DFT results

Crystal  Space group  Method  Result
barium yttrium gold telluride BaYAuTe₃  Pnma  r²SCAN+rVV10  electron density of states mass 1.0 m_e; effective density of conduction states at 300 K 2.7e+19 per cm³; distance to the next conduction band 0.00 eV; hole mass 0.38 m_e; hole density of states mass 0.46 m_e; effective density of valence states at 300 K 7.9e+18 per cm³
RbLi2AsS4  I-42m  r²SCAN  electron density of states mass 0.67 m_e; effective density of conduction states at 300 K 1.4e+19 per cm³; distance to the next conduction band 2.13 eV; hole mass 2.6 m_e; hole density of states mass 5.0 m_e; effective density of valence states at 300 K 2.8e+20 per cm³
magnesium vanadium fluoride MgVF₆  C2/m  r²SCAN+U  electron density of states mass 15 m_e; effective density of conduction states at 300 K 1.5e+21 per cm³; distance to the next conduction band of its spin 0.00 eV; distance to the conduction bottom of the other spin 0.74 eV; hole mass 25 m_e; hole density of states mass 18 m_e
strontium indium gallium sulfide Sr₂InGaS₅  Cmc2₁  r²SCAN  electron density of states mass 0.67 m_e; effective density of conduction states at 300 K 1.4e+19 per cm³; distance to the next conduction band 0.23 eV; hole mass 2.1 m_e; hole density of states mass 2.7 m_e; effective density of valence states at 300 K 1.1e+20 per cm³
HfN₂NpTe  P2₁/m  r²SCAN  electron density of states mass 9.8 m_e; effective density of conduction states at 300 K 7.6e+20 per cm³; distance to the next conduction band of its spin 0.01 eV; hole mass 0.70 m_e; hole density of states mass 1.6 m_e; effective density of valence states at 300 K 5e+19 per cm³
Na2Cd(SeO4)2·2H2O  P21/c  r²SCAN  electron density of states mass 0.49 m_e; effective density of conduction states at 300 K 8.6e+18 per cm³; distance to the next conduction band 0.68 eV; hole mass 3.5 m_e; hole density of states mass 3.8 m_e; effective density of valence states at 300 K 1.9e+20 per cm³
cesium lutetium selenide CsLuSe₂  R3̄m  r²SCAN+rVV10  electron density of states mass 1.1 m_e; effective density of conduction states at 300 K 2.9e+19 per cm³; distance to the next conduction band 1.75 eV; hole mass 0.68 m_e; hole density of states mass 1.4 m_e; effective density of valence states at 300 K 4.4e+19 per cm³
C5H8O3S  P-1  r²SCAN+rVV10  electron density of states mass 7.5 m_e; effective density of conduction states at 300 K 5.1e+20 per cm³; distance to the next conduction band 0.02 eV; hole mass 10 m_e; hole density of states mass 11 m_e; effective density of valence states at 300 K 9.3e+20 per cm³
calcium iron aluminum oxide Ca₂FeAlO₅  Ima2  r²SCAN+U  electron density of states mass 16 m_e; effective density of conduction states at 300 K 1.6e+21 per cm³; distance to the next conduction band of its spin 0.02 eV; hole mass 0.71 m_e; hole density of states mass 1.9 m_e; effective density of valence states at 300 K 6.8e+19 per cm³
rubidium lithium barium chloride RbLiBaCl₄  P2₁/m  r²SCAN+rVV10  electron density of states mass 0.49 m_e; effective density of conduction states at 300 K 8.5e+18 per cm³; distance to the next conduction band 0.64 eV; hole mass 1.6 m_e; hole density of states mass 4.6 m_e; effective density of valence states at 300 K 2.4e+20 per cm³
C₂₄H₃₄N₄O₆  P1̄  r²SCAN+rVV10  electron density of states mass 3.3 m_e; effective density of conduction states at 300 K 1.5e+20 per cm³; distance to the next conduction band 0.06 eV; hole mass 3.3 m_e; hole density of states mass 4.0 m_e; effective density of valence states at 300 K 2e+20 per cm³
Na3Cr3SnS8  R-3m  r²SCAN  electron density of states mass 0.60 m_e; effective density of conduction states at 300 K 1.2e+19 per cm³; distance to the next conduction band of its spin 0.50 eV; hole mass 3.1 m_e; hole density of states mass 4.3 m_e; effective density of valence states at 300 K 2.3e+20 per cm³
Mn2GeO4  Pnma  r²SCAN+U  electron density of states mass 0.37 m_e; effective density of conduction states at 300 K 5.7e+18 per cm³; distance to the next conduction band of its spin 1.41 eV; hole mass 4.3 m_e; hole density of states mass 7.0 m_e; effective density of valence states at 300 K 4.7e+20 per cm³
Na2Pb2US6  C2/m  r²SCAN+rVV10  electron density of states mass 33 m_e; effective density of conduction states at 300 K 4.8e+21 per cm³; distance to the next conduction band 0.21 eV; hole mass 0.88 m_e; hole density of states mass 2.1 m_e; effective density of valence states at 300 K 7.5e+19 per cm³
BaNNb₃O₇  Cm  r²SCAN  electron density of states mass 1.9 m_e; effective density of conduction states at 300 K 6.5e+19 per cm³; distance to the next conduction band 0.73 eV; hole mass 3.8 m_e; hole density of states mass 8.8 m_e; effective density of valence states at 300 K 6.5e+20 per cm³
PtSeS  R-3m  r²SCAN+rVV10  electron density of states mass 1.7 m_e; effective density of conduction states at 300 K 5.7e+19 per cm³; distance to the next conduction band 0.59 eV; hole mass 0.98 m_e; hole density of states mass 3.9 m_e; effective density of valence states at 300 K 2e+20 per cm³
Cl₆GeHf  P3̄1c  r²SCAN+rVV10  electron density of states mass 25 m_e; effective density of conduction states at 300 K 3.1e+21 per cm³; distance to the next conduction band 0.00 eV; hole mass 3.2 m_e; hole density of states mass 9.0 m_e; effective density of valence states at 300 K 6.8e+20 per cm³
Fe4GeO8  C2/m  r²SCAN+U  electron density of states mass 13 m_e; effective density of conduction states at 300 K 1.2e+21 per cm³; distance to the next conduction band of its spin 0.00 eV; hole mass 5.6 m_e; hole density of states mass 9.5 m_e; effective density of valence states at 300 K 7.3e+20 per cm³
CoO₆P₂  C2/c  r²SCAN+U  electron density of states mass 21 m_e; effective density of conduction states at 300 K 2.3e+21 per cm³; distance to the next conduction band of its spin 0.00 eV; hole mass 17 m_e; hole density of states mass 10 m_e; effective density of valence states at 300 K 8.5e+20 per cm³
InP₂S₇Tl₂  C2/m  r²SCAN+rVV10  electron density of states mass 1.5 m_e; effective density of conduction states at 300 K 4.5e+19 per cm³; distance to the next conduction band 0.24 eV; hole mass 2.5 m_e; hole density of states mass 4.9 m_e; effective density of valence states at 300 K 2.8e+20 per cm³
Ag5ScF8  I-4  r²SCAN  electron density of states mass 0.50 m_e; effective density of conduction states at 300 K 8.8e+18 per cm³; distance to the next conduction band 3.48 eV; hole mass 4.8 m_e; hole density of states mass 9.3 m_e; effective density of valence states at 300 K 7.1e+20 per cm³
potassium sodium tin phosphide K₃Na₂SnP₃  Cmce  r²SCAN+rVV10  electron density of states mass 0.25 m_e; effective density of conduction states at 300 K 3.1e+18 per cm³; distance to the next conduction band 0.21 eV; hole mass 2.3 m_e; hole density of states mass 2.6 m_e; effective density of valence states at 300 K 1e+20 per cm³
Al₆B₈EuO₂₄Y  C2  r²SCAN  electron density of states mass 13 m_e; effective density of conduction states at 300 K 1.2e+21 per cm³; distance to the conduction bottom of the other spin 3.89 eV; hole mass 29 m_e; hole density of states mass 12 m_e; effective density of valence states at 300 K 1.1e+21 per cm³
magnesium manganese sulfide Mg₆MnS₈  Fm3̄m  r²SCAN  electron density of states mass 0.80 m_e; effective density of conduction states at 300 K 1.8e+19 per cm³; distance to the next conduction band of its spin 0.39 eV; hole mass 1.4 m_e; hole density of states mass 5.1 m_e; effective density of valence states at 300 K 2.8e+20 per cm³